1. ScMg2Ag (Cmcm): DFT (r2SCAN) nearest neighbours (Mg–Ag) 2.79 Å, nearest neighbours (Sc–Ag) 2.88 Å
2. SrCaGa2Al2 (P-3m1): DFT (r2SCAN) nearest neighbours (Ga–Al) 2.53 Å, nearest neighbours (Ca–Ga) 3.31 Å, nearest neighbours (Sr–Al) 3.48 Å
3. Y3SnC (Pm-3m, cubic): DFT (r2SCAN) nearest neighbours (Y–C) 2.44 Å, nearest neighbours (Y–Sn) 3.46 Å
4. Na3Sc2PaSe6 (C2/m, monoclinic): DFT (r2SCAN) nearest neighbours (Sc–Se) 2.76 Å, nearest neighbours (Pa–Se) 2.87 Å, nearest neighbours (Na–Se) 2.93 Å
5. ZrNbAg (P4/nmm, tetragonal): DFT (r2SCAN) nearest neighbours (Ag–Ag) 2.84 Å, nearest neighbours (Nb–Nb) 2.85 Å, nearest neighbours (Zr–Ag) 2.95 Å
6. Y2RhAuAl4 (Amm2, orthorhombic): DFT (r2SCAN) nearest neighbours (Rh–Al) 2.54 Å, nearest neighbours (Au–Al) 2.61 Å, nearest neighbours (Y–Rh) 2.88 Å, nearest neighbours (Y–Au) 2.93 Å
7. Ca2LaS3 (P-3m1, trigonal): DFT (r2SCAN) nearest neighbours (Ca–S) 2.85 Å, nearest neighbours (La–S) 2.94 Å
8. Ba2Pt3AgIn4 (P-4m2, tetragonal): DFT (r2SCAN) nearest neighbours (Pt–In) 2.69 Å, nearest neighbours (Ag–In) 2.76 Å, nearest neighbours (Ba–Pt) 3.53 Å
9. K2ScPuO6 (Fm-3m): DFT (r2SCAN) nearest neighbours (Pu–O) 2.00 Å, nearest neighbours (Sc–O) 2.11 Å, nearest neighbours (K–O) 2.91 Å
10. Mg6Ag10In (P-31m, trigonal): DFT (r2SCAN) nearest neighbours (Mg–Ag) 2.76 Å, nearest neighbours (Ag–Ag) 2.82 Å, nearest neighbours (Ag–In) 3.01 Å
11. half-Heusler ZrRhSb: DFT (r2SCAN) nearest neighbours (Rh–Sb) 2.73 Å, nearest neighbours (Zr–Rh) 2.73 Å
12. Ca6Mg23 (Fm-3m): DFT (r2SCAN) nearest neighbours (Mg–Mg) 2.97 Å, nearest neighbours (Ca–Mg) 3.57 Å